Crystal & Space group & Functional & m$_{e}$* at 2° from c [m₀] & m$_{e}$* (2° from a*) [m₀] \\
\hline
Ca$_{7}$CuPt$_{2}$O$_{12}$ (calcium copper platinum oxide) & C2 & r2SCAN & 3.6 & 32 \\